BP (space group F-43m) doped with O to 1.3×10²¹ cm⁻³ (3.12% substitution of P) (periodic dopant array, charge state q = 0, cell fixed to the undoped r2SCAN lattice, local symmetry 3m, no SOC) was studied in TASK on r²SCAN geometries (remark: not checked against measurements), where its calculated band gap of the undoped host equals 1.481 eV.
Rh migration by the vacancy mechanism in TaN (P-6m2) (on Ta's site, paired with a vacancy of Ta, rich limits set by the pure elements or spontaneous vacancies, ignoring other compounds) was studied in r²SCAN (remark: this method missed its lab check; diffusion in real samples may be far faster), where its activation energy of diffusion with equilibrium vacancies (Ta-rich) equals 6.13 eV and its activation energy of diffusion with equilibrium vacancies (N-rich) equals 3.48 eV.
the reaction IrCp(CO)2* → IrCp(CO)* + CO* on Ir(211) precovered with 7.7 O per nm² (1.82 nm² surface supercell) was studied in harmonic transition-state theory on r²SCAN+rVV10//rev-vdW-DF2 (remark: the same calculation in rev-vdW-DF2 missed its lab check on clean surfaces' barriers; an adsorbed state may be short-lived; may be too fast, as any rise to the separated fragments isn't counted), where its log10 of the forward rate constant in s⁻¹ (200 °C) equals 11.9, its log10 of the forward rate constant in s⁻¹ (300 °C) equals 11.9 and its log10 of the forward rate constant in s⁻¹ (400 °C) equals 11.9.
Within r²SCAN+rVV10, ZB ZnO containing scandium dopants on 12.5% of cation sites and compensating cation vacancies at a site fraction of 6.25% (zero external stress, random alloy modelled by one Zn$_{39}$Sc$_6$O$_{48}$ SQS) is found to have an effective coordination number of Zn of 3.9, a mean bond length of Zn of 1.963 Å, an effective coordination number of Sc of 4.5, a mean bond length of Sc of 2.040 Å, an effective coordination number of O of 3.7 and a mean bond length of O of 1.972 Å.
Within r²SCAN with semicore states, an O atom (bonded to 3 In and 1 Ga at 1.91 to 2.41 Å) in amorphous In-Ga-Zn-O (In:Ga:Zn = 1:4:1) (melt-quench model no. 4, without defects) (remark: such values missed their lab check; a learned potential made the glass) is found to have a quadrupole coupling C_Q of ¹⁷O of -2.11 MHz.
Within DD-PBE0 on HSE06 geometries, iron at the silicon position (FeSi) in zincblende SiGe (an ordered alloy, charge -2, spin 2, about Td symmetry, nucleus: Si with 4 Ge at 2.39 to 2.41 Å, 7.87 Å from the atom with the most spin, mean of 12 alike) (remark: the isotropic part lacks core polarization) is found to have an isotropic ²⁹Si hyperfine coupling a of -1.30 MHz and an axial ²⁹Si hyperfine coupling b (A∥ = a + 2b) of -0.32 MHz.
The etch step (*Si)3Si(CH3) + H2O(g) → (*Si)2Si(CH3)(OH) + *SiH (H2O breaking the Si-Si back bond) on H-Si(111) surface with each top Si atom singly terminated (1.15 nm² supercell) was studied in r²SCAN+rVV10, where its zero-point correction to the activation barrier (from the adsorbed state) equals -0.02 eV, its zero-point correction to the transition-state energy (relative to the separated reactants) equals 0.00 eV, its zero-point correction to the adsorption energy before reaction equals 0.02 eV and its zero-point correction to the reaction energy (from the separated reactants to the product) equals 0.03 eV.
Within PBEsol on HSE06 geometries, the silicon-silicon pair (SiHf–SiHf) in hafnium zirconate (Pc, no. 7) (polar orthorhombic phase, Hf and Zr in alternate (001) planes, charge -1, spin 1/2, about C1 symmetry, nucleus: Hf with 7 O at 2.01 to 2.27 Å, 3.42 Å from the atom with the most spin) (remark: hardly checked against measurements for such a metal; this charge is never the stable one; the isotropic part lacks core polarization) is found to have an isotropic ¹⁷⁷Hf hyperfine coupling a of -7.80 MHz and an axial ¹⁷⁷Hf hyperfine coupling b (A∥ = a + 2b) of 3.33 MHz.
Within a mean-field microkinetic model on RPBE//rev-vdW-DF2 (worse than guessing on published processes), thermal ALD of MoSi2 on Mo/Si-terminated tetragonal MoSi2(110) from MoCl5, then SiH2I2 (doses: 10 Pa for 2 s then 100 Pa for 10 s, with 5 s purges) (remark: this model missed its lab check; some by-products' volatility is assumed; no growth of MoSi2; that may be false, as this functional puts deposition too far uphill) is found to have a net Mo growth per cycle (100 °C) of 0.00 atoms/nm² and a net Si growth per cycle (100 °C) of 0.00 atoms/nm².
a free-standing (111) slab of nonpolar orthorhombic (Pbcn) HfO$_2$ with 5 cation layers (indices for (a, b, c) = (4.9, 5.7, 5.2) Å, substitutional NH on O sites, 2 per 48 Å² on each side) was studied in r²SCAN+rVV10 (remark: not checked against measurements; the bare film is only metastable; it may have no barrier to the lower form; only metastable), where its energy change from the bare film (per O replaced by NH, taking up NH3 and giving off H2O, negative if favorable) equals 1.079 eV.
Within r²SCAN, a single Ar atom inserted into amorphous WSi$_2$ (averaged over cells) (remark: not checked against measurements; a cell of the glass isn't fully settled; the settled glass's own saddles weren't calculated, which makes the barrier unsure; the chain of hops may not join up in DFT; a learned potential made the glass) is found to have a zero-point correction to the activation energy of permeation (from Ar gas) of 0.03 eV.
CH3CH(CH3)NC(CH2)NC(CH3)CH3 adsorbed on Al/Cu-terminated η2-CuAl(001) (axes b < c < a) was studied in rev-vdW-DF2 (remark: this method missed its lab check), where its formation energy (against CH4(g), NH3(g) and H2(g)) equals 5.89 eV.
Within r²SCAN, Cu substituting for Co at the coincidence interface of Si-terminated CoSi2(111) with bcc Ta(110) (most compressed Co site, 1.22 nm² per solute atom, 5:8 surface-cell supercell match, 24.7° in-plane twist, strain of 0.5% and -1.5% applied to Ta) (remark: not checked against measurements; an idealized interface, with no sites tried inside the Ta) is found to have a segregation energy from a substitutional site in bulk CoSi2 (negative if bound) of 0.48 eV.
Within HSE06 ΔSCF on r²SCAN geometries, an O atom (neighbours Ga at 1.88 Å (which has 4 O), Ga at 1.88 Å (4 O), Ga at 2.03 Å (5 O); 3.34 Å from the defect) at an O vacancy (charge 0; the missing O was bonded to 2 Ga and 2 Zn; nearest metals Zn at 2.1 Å, Ga at 2.2 Å, Ga at 2.2 Å, Zn at 2.3 Å and Ga at 3.5 Å) in non-crystalline Ga-Zn oxide of metal composition Ga:Zn = 2:1 (remark: not checked against measurements; a learned potential made the glass) is found to have a core-level O 1s binding-energy shift (relative to its element's mean in the defect-free film) of 0.06 eV.
the aqueous cleavage of the Si-O bond of Si(OH)2-O in the ring Si(OH)2O(SiH2O) (a cluster model of strained SiO2) by F⁻ with NH4⁺ (extra explicit H2O: 3, etchant: 1 mol/L, preassociated, mechanism: associative) was studied in r²SCAN-D4/SMD//B3LYP-D4 (remark: this method missed its lab check), where its Gibbs energy barrier at 25 °C (largest rise from the reactants or any minimum reached first) equals 13.5 kJ/mol and its log10 of the Eyring rate per bond in s⁻¹ (25 °C, 1 mol/L of preassociated etchant) equals 10.4.
The carbon-sodium pair (C$_\text{O}$–Na$_\text{i}$) in α-quartz silicon(IV) oxide (P3$_2$21, no. 154) (lowest-energy structure taken separately for each charge) was studied in HSE (remark: not checked against measurements), where its relaxation volume (charge -1, Fermi level at the valence band top) equals 23.8 Å³, its relaxation volume (charge -1, Fermi level at the conduction band bottom) equals 6.9 Å³, its slope of the formation energy with tensile biaxial strain in the (001) plane (charge -1, Fermi level at the valence band top) equals -90 meV/%, its slope of the formation energy with tensile strain under uniaxial stress along [100] (charge -1, Fermi level at the valence band top, minimum over orientations) equals -50 meV/% and its slope of the formation energy with tensile strain under uniaxial stress along [100] (charge -1, Fermi level at the valence band top, maximum over orientations) equals -33 meV/%.
B on Si's site next to a vacancy of Si in 3C-SiC (F-43m) (3C polytype, charge -1, spin 1, about Cs symmetry, nucleus: B with 4 C at 1.66 to 1.79 Å, part of the defect, 4.96 Å from the atom with the most spin) was studied in PBEsol on HSE06 geometries (remark: the ground state is unsure; may be spin-contaminated), where its isotropic ¹¹B hyperfine coupling a equals 2.23 MHz, its axial ¹¹B hyperfine coupling b (A∥ = a + 2b) equals -0.25 MHz and its net spin on the atom (in its Voronoi cell) equals 0.001 electrons.
Palladium at the tin position (PdSn) in cassiterite (tin(IV) oxide) (spin state with total moment 0 μB for defect charge 0 and 1 μB for defect charge -1) was studied in HSE06 + one-dimensional multiphonon theory (remark: such values missed their lab check badly, and real capture can be far faster), where its direct multiphonon capture cross-section at 300 K (electron capture at charge 0) equals 2.7e-19 cm², its direct multiphonon capture cross-section at 150 K (electron capture at charge 0) equals 8.4e-21 cm², its direct multiphonon capture cross-section at 450 K (electron capture at charge 0) equals 2e-18 cm², its direct multiphonon capture coefficient at 300 K (electron capture at charge 0) equals 6.7e-12 cm³/s and its activation energy of the capture cross-section near 300 K (electron capture at charge 0) equals 0.14 eV.
The reaction Zr-O + CH3OH → Zr-OCH3 + H-O of one molecule with one Zr-O bond in ZrO$_2$ glass (scission of a representative 2.05 Å bond, with 6 O around the attacked zirconium and 3 Zr around the leaving oxygen, whose other bonds lie 99° and 125° from it) was studied in r²SCAN+rVV10 (remark: a learned potential made the glass; the molecule splits at another bond first), where its calculated gap of the cell at Γ (in the product) equals 3.94 eV.
an O vacancy near the interface of monoclinic ZrO$_2$(001) on amorphous SiO$_2$ (interface 2 + 2.6 Å into m-ZrO$_2$, 4 zirconium neighbours) was studied in HSE (remark: one site in one model), where its net spin moment (charge state +1) equals 1 μB, its shortest distance across the vacancy, Zr-Zr (charge state +1) equals 3.47 Å and its largest Hirshfeld spin of one atom, on Zr (charge state +1) equals 0.23 μB.
An ordered monolayer of the amine C12H27N (R-NH2 → RNH2*, R = dodecyl) on clean Al(111) (surface density 4.15 molecules per nm², 2 in each cell) was studied in optB88-vdW on rev-vdW-DF2 geometries (remark: not checked against measurements; noisy by about 0.05 eV), where its work function of the uncoated surface equals 4.21 eV.
The reaction Cl* + H* → HCl(g) (recombinative desorption) at two top atoms that face each other across a trough (Ga-Cl and N-H) on otherwise clean GaN(10-10) (1.32 nm² cell) was studied in r²SCAN+rVV10 (remark: not checked against measurements), where its reaction energy (to the separated products) equals 2.87 eV.
Within RPBE//rev-vdW-DF2, the reaction Ti(CH3)Cl3* → Ti(CH2)Cl3* + H* on Al-terminated γ-TiAl(110) precovered with 6.6 C2H5 per nm² (1.37 nm² surface supercell) (remark: the surface itself rearranges; the layer rearranges into a higher form than its reference, and a lower one may exist; may include a further rebuilding of the surface) is found to have an energy of the transition state relative to the gas-phase reactant of 3.93 eV.
Within TASK, an As vacancy with added 2 H near the interface of Al2O3 on As-terminated In0.5Ga0.5As(001) (1.1 Å into the In0.5Ga0.5As from interface 1, the upper As-terminated (001) face of In0.5Ga0.5As against Al2O3) (remark: one site in one model; a metastable level in HSE06; the passivant doesn't stay bonded at the defect; its depth differs with its charge; the same calculation in HSE06 missed its lab check) is found to have a transition level above valence band of In0.5Ga0.5As (+3/+2) of 0.15 eV.